Simulation summary

| crystal | space group | case | theory | remark | result |
|---|---|---|---|---|---|
| ordered Mo0.5W0.5O3 | P4mm, #99 | - | PBE | doubtful: the gap is so narrow that the bands may be inverted | hole conductivity effective mass (directional harmonic mean) 1.674 m₀ |
| HfPtSSe3 | Cm, #8 | - | LDA | doubtful: the gap is so narrow that the bands may be inverted | hole conductivity effective mass (directional harmonic mean) 0.517 m₀ |
| ordered MoSe1.5Te0.5 | Cm, #8 | - | PBE | - | hole conductivity effective mass (directional harmonic mean) 1.052 m₀ |
| ZrTi2GeO8 | Pm, #6 | - | r2SCAN | doubtful | hole conductivity effective mass (directional harmonic mean) 4.524 m₀ |
| ScGe2SbS5 | P3m1, #156 | - | rev-vdW-DF2 | - | hole conductivity effective mass (directional harmonic mean) 1.258 m₀ |
| Sn2PbGeSi4O16 | Cm | - | PBEsol | - | hole conductivity effective mass (directional harmonic mean) 1.572 m₀; enthalpy of mixing ΔH_mix from the Pm end members SnGeSi2O8 and SnPbSi2O8 7.506 meV per atom |
| WMoS2Se2 | Cm, #8 | freestanding sheet, thickness 1 layer | PBE+D3(BJ) | - | hole conductivity effective mass (directional harmonic mean) 0.527 m₀ |
| WMoSe3Te | Pmc21, #26 | - | PBE | - | hole conductivity effective mass (directional harmonic mean) 1.028 m₀ |
| Sn2ZnO3 | P21/m, #11 | - | PBE+D3(BJ) | - | hole conductivity effective mass (directional harmonic mean) 0.836 m₀ |
| PtS2 | P-3m1, #164 | freestanding sheet, 2-layer slab | rev-vdW-DF2 | - | hole conductivity effective mass (directional harmonic mean) 0.488 m₀ |
| MgZnLa4O8 | Cmmm, #65 | - | PBE+D3(BJ) | doubtful | hole conductivity effective mass (directional harmonic mean) 1.468 m₀ |
| Sr3ZrHfTiO9 | Amm2, #38 | - | LDA | - | hole conductivity effective mass (directional harmonic mean) 1.338 m₀ |
| ScGe2SbSe5 | P3m1, #156 | - | rSCAN | - | hole conductivity effective mass (directional harmonic mean) 0.459 m₀ |
| NaLiB2O4 | Pc, #7 | - | PBEsol | doubtful | hole conductivity effective mass (directional harmonic mean) 3.369 m₀ |
| Al4GeO8 | C2/m, #12 | - | PBE | - | hole conductivity effective mass (directional harmonic mean) 5.210 m₀ |
| Ca2MgCdSi4O12 | C2, #5 | - | LDA | - | hole conductivity effective mass (directional harmonic mean) 2.429 m₀; enthalpy of mixing ΔH_mix from the C2/c end members CaMgSi2O6 and CaCdSi2O6 6.585 meV per atom |
| BiPTa2O4S4 | Cm, #8 | - | PBE+D3(BJ) | - | hole conductivity effective mass (directional harmonic mean) 1.338 m₀ |
| Hf2SnGeO8 | Immm, #71 | - | PBE | - | hole conductivity effective mass (directional harmonic mean) 1.735 m₀; modulus of rigidity (Hill average) 98.01 GPa; polycrystalline Young's modulus (Hill) 251.9 GPa; highest Γ-point phonon frequency of the simulation cell 759.1 cm-1; enthalpy of mixing ΔH_mix from the Cmmm end members HfGeO4 and HfSnO4 4.346 meV per atom; Voigt-Reuss-Hill Poisson ratio ν_VRH 0.285 |
| La4N3HF2 | Pm, #6 | - | PBEsol | doubtful | hole conductivity effective mass (directional harmonic mean) 1.169 m₀ |
| LuAlO3 | R3c, #161 | - | PBE | doubtful | hole conductivity effective mass (directional harmonic mean) 1.753 m₀ |
| ScGaTa2O8 | Cm, #8 | - | PBE | doubtful | hole conductivity effective mass (directional harmonic mean) 1.622 m₀ |
| ordered Hf0.2Zr0.8O2 | I4/m, #87 | - | PBE | doubtful | hole conductivity effective mass (directional harmonic mean) 0.701 m₀ |
| PbMg2IBr5 | Pm, #6 | - | PBEsol+D3(BJ) | - | hole conductivity effective mass (directional harmonic mean) 0.790 m₀; enthalpy of mixing ΔH_mix from the R3m end members PbMg2I6 and PbMg2Br6 13.44 meV per atom |
| NaYS2 | R-3m, #166 | - | PBEsol | - | hole conductivity effective mass (directional harmonic mean) 0.542 m₀; highest Γ-point phonon frequency of the simulation cell 271.8 cm-1 |